First-principles data

When C15H15F3N4O2 (space group P-1) is calculated with r²SCAN+rVV10, the electron density of states mass is 6.9 m_e, the effective density of conduction states at 300 K is 4.5e+20 per cm³, the distance to the next conduction band is 0.08 eV, the hole mass is 3.1 m_e, the hole density of states mass is 4.6 m_e and the effective density of valence states at 300 K is 2.5e+20 per cm³.

When AgMnSnTe3 (space group P21/m) is calculated with r²SCAN+rVV10, the site moments (Mn) is 4.13 μB.

When Eu2Ta2O7Cl2 (space group C2/m) is calculated with DFT-HSE06, the calculated band gap is 2.77 eV.

When Fe2RuSi (space group F-43m) is calculated with DFT-r2SCAN, the shear modulus is 95.3 GPa, the Young's modulus is 251 GPa, the Poisson ratio is 0.32, the density is 8.36 g/cm³, the hydrostatic bulk modulus is 230 GPa and the universal anisotropy index is 0.66.

We ran DFT-r2SCAN on La3InGa2 (space group P4/mmm) (remark: metallic, and in good metals electrons carry most of the heat) and found that its electronic thermal conductivity by Wiedemann Franz at 300 K is 15 W/(m K), its bulk over shear modulus is 2.02, its longitudinal sound speed is 3.70 km/s, its transverse sound speed is 2.02 km/s, its mean sound speed is 2.26 km/s, its Debye temperature is 221 K and its minimum lattice thermal conductivity is 0.47 W/(m K).

When Rb3PmSm2S6 (space group C2/m) is calculated with r²SCAN+rVV10 shifted to the HSE06 gap (remark: 4f levels left out), the onset of direct absorption at 1 per μm is 3.65 eV, the calculated onset above band gap is 0.51 eV, the onset of direct absorption at 10 per μm is 3.74 eV, the direct absorption at 589 nm is 0.00 per μm and the efficiency of an ideal solar cell 0.5 μm thick by direct absorption is 0.6 %.

We ran DFT-r2SCAN on BaAg2TiS4 (space group I222) and found that its electron density of states mass is 1.5 m_e, its effective density of conduction states at 300 K is 4.4e+19 per cm³, its distance to the next conduction band is 0.19 eV, its hole mass is 0.39 m_e, its hole density of states mass is 0.40 m_e and its effective density of valence states at 300 K is 6.3e+18 per cm³.

When Rh3Ir2Cu (space group P4/mmm) is calculated with DFT-r2SCAN, the mean interband ε2 from 800 to 2500 nm is 88.

We ran r²SCAN+rVV10 on KSc5Se8 (space group C2/m) and found that its volume is 25.2 Å³/atom.

When La2Rh3SnGe4 (space group P-4m2) is calculated with DFT-r2SCAN, the electrons per atom (filled shells, La 5d) is 2.2, the band centre from the Fermi level (filled shells, La 5d) is -2.56 eV, the electrons per atom (filled shells, La 4f) is 0.2, the band centre from the Fermi level (filled shells, La 4f) is -1.76 eV, the electrons per atom (filled shells, Rh 4d) is 8.4 and the band centre from the Fermi level (filled shells, Rh 4d) is -2.49 eV.

When W3PdB3 (space group Cmcm) is calculated with DFT-r2SCAN, the volume is 11.0 Å³/atom.

We ran DFT-r2SCAN on Cu6AlGe (space group Pmm2) and found that its wavelength (dip in reflectance) is 560 nm and its reflectance (dip in reflectance) is 42 %.